First-principles data

Within PET-OMat-S (machine-learned potential), monoclinic Nb₂S₅ (space group P2/m) (at 7.5 GPa) is found to have an enthalpy relative to the I4/mmm structure of -532.3 meV/atom. Within CHGNet 0.3.0 (machine-learned potential), monoclinic Nb₂Se₅ (space group P2/m) (at 2 GPa) is found to have an enthalpy relative to the I4/mmm structure of -302.5 meV/atom. tetragonal silicon(IV) oxide (space group P4₁2₁2) (at 6 GPa) was studied in vdW-DF-cx (remark: doubtful: it includes the strain energy of another functional's geometry), where its enthalpy relative to the I4/mmm structure equals -328.1 meV/atom.